monoclinic zirconia [P21/c, monoclinic], V_{O}-V_{O}, charge -1, spin 1/2, on the O site with 4 Zr at a mean 2.21 Å and the O site with 4 Zr at a mean 2.21 Å, about Ci symmetry, nucleus: Zr with 7 O at 2.03 to 2.29 Å, 3.93 Å from the atom with the most spin, mean of 2 alike by r2SCAN on HSE06 geometries (remark: not checked against measurements) -> e²qQ/h (⁹¹Zr) -24.4 MHz
loss of one H atom from adsorbed CHCHCHCHCHC to the Ni(111) surface, leaving CHCHCCHCHC* and H* by rev-vdW-DF2 (remark: not checked against measurements) -> energy change of the surface reaction, each species adsorbed on its own 0.07 eV
pristine TiN(100), N atom (bonded to 2 H, and to Ti of the surface) of intact adsorbed NH2, surface coverage 0.86 nm⁻² by PBEsol ΔSCF on r2SCAN+rVV10 geometries (remark: its lab check passed, but had no case like this; the hole is probably overscreened in this small cell) -> binding energy of the N 1s photoemission line (zero at the Fermi level, calibrated using one measured line) 397.65 eV, N 1s binding energy shift relative to the substrate peak 0.21 eV
gaseous Ta(SiMe3)Cl4, name: tetrachloro(trimethylsilyl)tantalum by ωB97X-D3(BJ) -> tantalum–silicon distance 2.629 angstrom, length of the shortest bond between central Ta and ligand Cl 2.279 angstrom, center-to-ligand d_max(Ta–Cl) 2.300 angstrom, smallest angle between two Ta–Cl bonds at the same Ta atom 93 degrees, θ_max(Cl–Ta–Cl) 164 degrees, smallest Cl–Ta–Si bond angle 80 degrees
substrate-free HfO2 film with a thickness of 6 cation layers, cut parallel to the (101) plane of the polar Pca21 crystal, polar axis ∥ c, adsorbate-free by r2SCAN on r2SCAN+rVV10 geometries (remark: not checked against measurements) -> bulk energy of the parent phase with respect to monoclinic P21/c bulk 61.7 meV per cation
InSb (indium antimonide), point defect C_{i} by r2SCAN+rVV10 -> Bader charge on C for defect charge state q = +1 -1.21 e
gaseous Ti(C5Me5)⁺, triplet, cation of: (pentamethylcyclopentadienyl)titanium by ωB97M-V//ωB97X-D3(BJ) (remark: the singlet is spin-contaminated, so the true gap is probably about twice this) -> singlet–triplet splitting ΔEST (singlet minus triplet, no ZPE) 0.36 eV
ligand-exchange pathway from ZrF4 + Si2H6 to ZrHF3 + SiH3SiH2F in the gas phase by CCSD(T)//ωB97X-D3(BJ) (remark: not checked against measurements; the saddle lies below the separated products; its basis overbinds saddles with such heavy atoms, so the barrier is probably too low) -> enthalpy of the singlet transition state relative to the separated reactants at 298 K 91.4 kJ mol⁻¹
the aqueous cleavage of the Ge-N bond of Ge(OH)3-NHGe(OH)3 (a cluster model of the oxidised surface of a nitride of Ge) by water, 3 further explicit waters, in pure water, associative path by ωB97M-V/SMD//B3LYP-D4 (remark: this method missed its lab check) -> maximum Gibbs energy rise from the reactants or any minimum to a later transition state at 25 °C 62.9 kJ mol⁻¹, log10 k (Eyring, per bond, k in s⁻¹, 25 °C, pure water) 1.8
SiO2 over Si3N4 (model #2), O atom (bonded to 3 Si at 1.80 to 1.86 Å; 1.8 Å from the defect's centre; 2.1 Å into the amorphous Si3N4 from the interface) at a Si dangling bond (backed by three N) (charge +1; 2.0 Å into the amorphous Si3N4 from the interface) in a stack by r2SCAN ΔSCF on HSE06 geometries (remark: atoms' shifts narrowly missed their lab check; one small model of the interface) -> ΔBE (O 1s, same atom, with defect minus without) 2.14 eV
Ru(0001) (clean surface), reaction Ru(EtCp)(NC4H4) → Ru(EtCp)* + NC4H4* (Ru(EtCp)(NC4H4) = (ethylcyclopentadienyl)(pyrrolyl)ruthenium) at a full inhibitor layer of aniline (bound by aniline → C6H6N* + ½ H2; 1.9 per nm²), less one molecule per cell,, 1.57 nm² slab cell, gas phase at 10 Pa by transition-state theory on rev-vdW-DF2//r2SCAN+rVV10 (remark: not checked against measurements; the product can fall back, so it assumes a further step that takes 1 s; with estimated vibrations) -> log10 of the net turnover frequency in s⁻¹ at 150 °C, neglecting competing reactions -7.5, log10 of the net turnover frequency in s⁻¹ at 250 °C, neglecting competing reactions -5.9, log10 of the net turnover frequency in s⁻¹ at 350 °C, neglecting competing reactions -4.9
initially bare Mo(110), after adsorbing 14.3 Br per nm², 0.84 nm² cell by r2SCAN+rVV10 (remark: a rebuilt layer, which a real surface needn't reach) -> average Bader charge on added Br atoms coordinated to 1 Mo -0.45 e, average Br–Mo bond length of added Br bonded to 1 Mo 2.479 angstrom
the gas-phase reaction MoCl3(OH)2 → MoCl2(OH)2 + Cl by ωB97M-V//PBE0-D3(BJ) -> bond dissociation energy at 298 K (as an enthalpy) 230.9 kJ mol⁻¹, reaction Gibbs free energy at 298 K and 1 bar 189 kJ mol⁻¹, reaction Gibbs free energy at 500 K and 1 bar 161 kJ mol⁻¹, reaction Gibbs free energy at 700 K and 1 bar 132 kJ mol⁻¹
alpha-As2Te3 [C2/m], interstitial Li by r2SCAN+rVV10 with HSE06 band edges + a hydrogenic model with r2SCAN's band mass (remark: a lower state may be missing; spin-orbit coupling matters here, and is left out; this method missed its lab check) -> E(+/0) - E_VBM 0.76 eV, E_CBM - E(+/0) 0.00 eV
the aqueous conversion of [TiO(C2O4)(OH)2]²⁻ (distorted square pyramidal, singlet, ligand bound by 2 carboxyl O) to [Ti(C2O4)(OH)4]²⁻ (octahedral, singlet, ligand bound by 2 carboxyl O), balanced by liquid water; ligand, in any protonation state: oxalate by ωB97M-V/SMD//B3LYP-D4 with no outer waters (remark: not checked against measurements) -> standard-state Gibbs free energy change (25 °C) 12.1 kJ mol⁻¹
the aqueous cleavage of the Si-N bond of Si(NH2)3-NHSi(OH)3 (a cluster model of silicon nitride) by H3PO4, 3 further explicit waters, etchant at 1 mol/L, associative path by r2SCAN-D4/SMD//B3LYP-D4 (remark: this method missed its lab check) -> Gibbs energy change ΔG for forming the prereaction complex from the separated reactants at 25 °C -32.8 kJ mol⁻¹, ΔG at 25 °C from the separated reactants to the first transition state (Si–O bond formation with hydrogen transfer) -4.5 kJ mol⁻¹, G_rel of the 1st intermediate (adduct, T = 25 °C, referenced to separated reactants) -88.7 kJ mol⁻¹, relative free energy of the second transition structure (H transfer) at 25 °C, with the sum of the isolated reactants set to zero -47.3 kJ mol⁻¹, second-intermediate free energy referenced to the free reactants (adduct, 25 °C) -62.3 kJ mol⁻¹, free energy of adduct intermediate IM3 with respect to the isolated reactants at 25 °C -65.8 kJ mol⁻¹
amorphous-phase InGaZnO4, O atom (bonded to 1 In and 2 Ga; 3.12 Å from the defect) at an O vacancy holding one H (charge -1; as H on metal; the missing O was bonded to 1 In, 1 Ga and 2 Zn; nearest metals Ga at 2.0 Å, In at 2.1 Å, Zn at 2.3 Å, Zn at 2.4 Å and In at 3.6 Å) by HSE06 on r2SCAN geometries (remark: such values missed their lab check; a learned potential made the glass; it may ionize in a larger cell; metals trap two of the electrons, and in HSE06 such forms are almost never as stable as charge +1) -> ¹⁷O quadrupolar coupling constant C_Q 5.61 MHz
amorphous InGaZnO_x (In/Ga/Zn molar ratio 1/2/1), O atom (bonded to 1 In, 1 Ga and 2 Zn at 1.89 to 2.15 Å), melt-quench model no. 2, without defects by LAK on r2SCAN geometries (remark: such values missed their lab check; a learned potential made the glass) -> ¹⁷O quadrupolar coupling constant C_Q -3.10 MHz
AlCl2⁻ + NH3⁺ ion-pair channel of gas-phase AlCl2(NH3) under electron impact by CCSD(T)//ωB97X-D3(BJ) (remark: not checked against measurements) -> thermodynamic energy threshold E_thr at 0 K 8.97 eV
Si (silicon), Ge_{Si}-F_{i}, charge -1, C3v symmetry, atom: the defect's F, with 1 Si as neighbours by PBEsol at r2SCAN's lattice (remark: may depend on the cell's size and k-points) -> Einstein frequency along the stiffest axis (all other atoms fixed) 254 1/cm
α-quartz silica, B_{Si}-P_{Si}, charge +1, spin 1/2, about C1 symmetry, nucleus: O with 2 Si at 1.61 to 1.62 Å, 4.47 Å from the atom with the most spin by r2SCAN on HSE06 geometries -> nuclear quadrupole coupling constant of ¹⁷O -5.05 MHz, Voronoi spin population of the atom 0.030 electrons
amorphous InGaZnO_x (In/Ga/Zn molar ratio 1/1/4), O atom (bonded to 1 In and 3 Zn at 1.96 to 2.22 Å), melt-quench model no. 2, without defects by HSE06 on r2SCAN geometries (remark: such values missed their lab check; a learned potential made the glass) -> ¹⁷O quadrupolar coupling constant C_Q -3.12 MHz
gas-phase reaction SiMe3(NEtMe) → SiMe3(NHMe) + C2H4 by ωB97M(2)//PBE0-D3(BJ) (remark: not checked against measurements) -> heat of reaction at 298 K (ΔH, negative if exothermic) 77.6 kJ mol⁻¹
amorphous indium zinc oxide with an atomic In:Zn ratio of 1:1, Zn atom (with a share of the trapped electrons; neighbours O at 1.99, 2.01 and 2.05 Å; nearest metal Zn at 2.64 Å; 1.55 Å from the defect) at an O vacancy (charge 0; the missing O was bonded to 1 In and 3 Zn; nearest metals Zn at 1.5 Å, Zn at 1.7 Å, Zn at 1.7 Å, Zn at 2.7 Å and In at 3.0 Å) by r2SCAN ΔSCF (remark: not checked against measurements; a learned potential made the glass; it may ionize in a larger cell; includes a lasting rearrangement of the glass) -> core-electron binding energy shift ΔCEBE of Zn 2p from the Zn mean in the defect-free film 0.02 eV
clean ruthenium (0001) versus OH-terminated amorphous SiO2 (4.1 OH/nm²), initial uptake of RuO4 after the inhibitor 3-hexyne (100 Pa; a layer with a one-molecule gap in each cell wherever it stays), p_precursor = 10 Pa by transition-state theory on r2SCAN+rVV10 (no better than guessing on published processes) (remark: this method missed its lab check on sticking probabilities; first steps on ideal surfaces, not a film's selectivity; one patch of a glass that a learned potential made; the limits are for a further step that takes 1 s or no time; the slab has a lower form; this approach missed its lab check on selectivity; uptake on Ru(0001) may be too high) -> lower bound on the uptake rate on Ru(0001) relative to that on SiO2 at 150 °C, as log10 11.3, lower bound on the uptake rate on Ru(0001) relative to that on SiO2 at 250 °C, as log10 10.0, lower bound on the uptake rate on Ru(0001) relative to that on SiO2 at 350 °C, as log10 9.1, upper bound of log_10(r_Ru(0001)/r_SiO2), r = uptake rate, at 150 °C 23.4, upper bound of log_10(r_Ru(0001)/r_SiO2), r = uptake rate, at 250 °C 22.0, upper bound of log_10(r_Ru(0001)/r_SiO2), r = uptake rate, at 350 °C 21.1
beta-silicon nitride, P_{Si}-H_{i}, charge +1, spin 1/2, about C1 symmetry, nucleus: Si with 4 N at 1.72 to 1.78 Å, 2.7 Å from the atom with the most spin, mean of 2 alike by DD-PBE0 on HSE06 geometries (remark: this charge is never the stable one) -> Voronoi spin population of the atom -0.001 electrons
forward step Ni(CH3CH(CH3)NC(CH2)NCH(CH3)CH3)* → Ni* + CH3CH(CH3)NC(CH2)NCH(CH3)CH3* on the mixed Ni/Si-terminated NiSi(111) surface by RPBE//rev-vdW-DF2 (remark: this method puts whole depositions too far uphill) -> energy change of the surface reaction, each species adsorbed on its own 0.10 eV
one Pb atom on a freestanding ML h-BN membrane with a double-vacancy (DV) defect, adsorbed state, 70-atom supercell of the sheet by r2SCAN+rVV10 -> E_HOMO − E_vac (atom side) -5.48 eV, LUMO energy referenced to vacuum at the atom-bearing face -2.45 eV
adsorbate-free Cu(100) surface, ordered monolayer of the carboxylic acid C9H18O2 (R-COOH → RCOO* + ½ H2, R = octyl) by BEEF-vdW on rev-vdW-DF2 geometries (remark: this kind of calculation missed its lab check) -> surface density that minimises the energy per adsorbed molecule (3.94, 4.51 and 5.26 compared) 4.51 molecules/nm²
the reaction Si3H8* + Cl* → SiH3SiH2SiH2* + HCl* on Si-terminated Mo3Si(110) by r2SCAN+rVV10//rev-vdW-DF2 (remark: not checked against measurements; an adsorbate has partly split) -> energy change of the surface reaction, each species adsorbed on its own 0.76 eV
HfSiO4 [I41/amd], N migration by the interstitial mechanism, path: the lowest for long-range travel along one line, charge -3 by DFT-r2SCAN (remark: not checked against measurements) -> activation energy for migration 1.67 eV
decomposition of adsorbed RhO(CH2CHCH2) to adsorbed RhO and adsorbed CH2CHCH2 on the Rh(111) surface by r2SCAN+rVV10//rev-vdW-DF2 (remark: this method puts whole depositions too far uphill; the slab's lower magnetic state isn't used) -> energy change of the surface reaction, each species adsorbed on its own 0.37 eV